An ordered monolayer of the carboxylic acid C7H6O2 (R-COOH → RCOO* + ½ H2, R = phenyl) on clean W(110) (packing density 3.54 molecules/nm², 1 per supercell) was studied in rev-vdW-DF2 (remark: not checked against measurements), where its substrate work function before coating equals 5.09 eV.

Within DFT-r2SCAN, an O atom (bonded to 1 In and 3 Zn; 2.92 Å from the defect) at an O vacancy holding two H (charge 0; as two H on metals; the missing O was bonded to 3 In; nearest metals In at 2.0 Å, In at 2.2 Å, In at 2.5 Å, Zn at 2.6 Å and In at 3.6 Å) in amorphous In-Ga-Zn oxide (In:Ga:Zn = 3:1:1) (remark: such values missed their lab check; a learned potential made the glass) is found to have a NQCC C_Q for ¹⁷O of 3.82 MHz and a quadrupolar asymmetry of 0.82.

a 3-atom indium nucleus on the clean GaN(10-10) surface (lowest-lying isomer found, unreacted with the support) was studied in rev-vdW-DF2 (remark: the same calculation in r2SCAN+rVV10 missed its lab check), where its island binding energy per atom with respect to well-separated adatoms (> 0 if bound) equals 0.22 eV, its energy cost of splitting off one atom as an isolated adatom equals 0.52 eV and its mean adsorption energy per atom relative to free atoms (positive = exothermic) equals 2.37 eV.

Within r²SCAN with half a core hole, an O atom (neighbours Ga at 1.84 Å (which has 4 O), Ga at 1.86 Å (5 O), Zn at 1.91 Å (5 O)) in amorphous In-Ga-Zn oxide (In:Ga:Zn = 1:3:2) (defect-free, quenched sample 3, 1 eV broadening, energy scale calibrated to ZnO's measured peak) (remark: not checked against measurements; a learned potential made the glass) is found to have a maximum cross-section σ_max of the 1st of 3 O K-edge absorption peaks of 1.04 Mb, an absolute height of the 2nd of 3 peaks in the oxygen K-edge absorption spectrum of 0.89 Mb and a maximum cross-section of the 3rd of 3 peaks in the O K-edge absorption spectrum of 0.51 Mb.

B_Te defect in a free-standing 2H-MoTe2 monolayer was studied in DFT-HSE06, where its equilibrium charge state at midgap equals -1 e, its upper end of the range of stable charges equals 0.00 e and its q_min (stable charge states) equals -1 e.

a Ga dangling bond (backed by three N) near the interface of Al2SiO5 on GaN(0001) (0.8 Å into the GaN from interface 1, the Ga face, (0001), of GaN against Al2SiO5) was studied in DFT-r2SCAN (remark: one site in one model; the same calculation in HSE06 failed its lab check on Si and SiC), where its effective correlation energy U_eff at charge state 0 equals 0.67 eV.

Within B2GP-PLYP-D3(BJ)//ωB97X-D3(BJ), the gas-phase dissociation GaMe2(NiPr2) → GaMe2 + NiPr2 (remark: not checked against measurements) is found to have a bond dissociation energy (BDE) at 0 K of 3.44 eV.

The ligand transfer F* + SiHCl(CH3)2 → Cl* + SiHF(CH3)2, which hands Cl to a top Al atom (originally bonded to 4 F and 2 O) on amorphous AlOF model (in-plane supercell area: 1.39 nm2) was studied in RPBE//r²SCAN+rVV10 (remark: not checked against measurements; one site of one small amorphous model; the starting site has a lower form), where its E_ads before reaction (negative = bound) equals -0.03 eV, its E_rxn, isolated reactants to isolated products equals 0.10 eV, its reaction energy before product desorption, relative to the separated reactants equals -0.19 eV and its reaction energy of the product desorption step equals 0.29 eV.

The Ga_Si–F_i complex in c-Si (q = 0, point group C1) was studied in PBEsol at r²SCAN's lattice, where its F–Si bond length at the defect (64-site supercell, single k-point) equals 1.682 Å.

Within DFT-PBEsol, monoclinic (P21/c) ZrO2 with N on 3.12% of the anion sites and F on 3.12% of the anion sites (σ = 0, Zr32O60N2F2 supercell) (remark: not checked against measurements) is found to have a smallest of the three pseudocubic lattice parameters of 5.145 Å, an intermediate pseudocubic lattice parameter of 5.207 Å and a longest edge of the pseudocubic cell of 5.307 Å.

Within ωB97M-V/SMD//B3LYP-D4 with no outer waters, the aqueous conversion of [Sn(SO4)(H2O)3] (distorted seesaw, singlet, ligand bound by 1 sulfuryl O) to [Sn(SO4)(H2O)2] (trigonal pyramidal, singlet, ligand bound by 1 sulfuryl O) (balanced by liquid water; ligand, in any protonation state: sulfate) (remark: not checked against measurements) is found to have a standard Gibbs energy difference (products − reactants) at 25 °C of 1.3 kJ mol⁻¹.

H-covered Pt(111) at a coverage of 1.2 H atoms/nm², starting from the clean surface (in-plane supercell area: 0.80 nm2) was studied in r²SCAN+rVV10 (remark: r2SCAN+rVV10's magnetism here may be an artefact), where its mean net atomic charge (Bader) of added H with 1 Pt neighbours equals 0.04 e and its mean length of the H-Pt bonds formed by added H with Pt coordination number 1 equals 1.542 Å.